{"compound": "cristobalite-like germanium diselenide", "space_group": "I-42d, #122", "system": "under uniaxial strain of -1.6% in the [100] direction", "method": "DFT (LDA)", "remark": "doubtful: it includes the strain energy of another functional's geometry", "E(ε) − E(0) [meV/atom]": -2.134}
{"compound": "ZnS", "space_group": "P63mc", "system": "-0.8% biaxial strain in the (0001) plane", "method": "Stillinger-Weber (force field)", "E(ε) − E(0) [meV/atom]": 0.809, "average of the two in-plane principal stresses (tension taken as positive) [GPa]": -0.894}
{"compound": "Li6Hf2O7", "space_group": "C2/c, #15", "system": "ε_biax = -1.5% in the (001) plane", "method": "PET-OMat-S (machine-learned potential)", "E(ε) − E(0) [meV/atom]": 4.112, "average of the two in-plane principal stresses (tension taken as positive) [GPa]": -4.296}
{"compound": "FeB-type HfSi", "space_group": "Pnma", "system": "-1% uniaxial strain along [100]", "method": "MACE-MPA-0 (machine-learned potential)", "E(ε) − E(0) [meV/atom]": 1.076, "uniaxial tensile stress (negative in compression) [GPa]": -2.014}
{"compound": "NiAu2O4", "space_group": "I41/a", "system": "-1% biaxial strain in the (001) plane", "method": "MACE-MPA-0 (machine-learned potential)", "remark": "doubtful: it relaxed to a cell whose proportions differ from the given one's by over 8%", "E(ε) − E(0) [meV/atom]": 1.973, "average of the two in-plane principal stresses (tension taken as positive) [GPa]": -2.636}
{"compound": "InGaZnO4", "space_group": "R3m", "system": "-0.5% uniaxial strain along [0001]", "method": "DFT-PBEsol", "E(ε) − E(0) [meV/atom]": 0.185, "uniaxial tensile stress (negative in compression) [GPa]": -0.877}
{"compound": "Si2C3", "space_group": "I-4m2, #119", "system": "under uniaxial strain of -2.4% in the [001] direction", "method": "DFT-PBEsol", "E(ε) − E(0) [meV/atom]": 7.166, "uniaxial tensile stress (negative in compression) [GPa]": -9.807}
{"compound": "Al6Se5S", "system": "nanosheet, biaxial strain ε∥ = +2%", "method": "PET-OMAD-S (machine-learned potential)", "E(ε) − E(0) [meV/atom]": 6.212, "avg. in-plane σ2D (tension > 0) [N/m]": 1.601}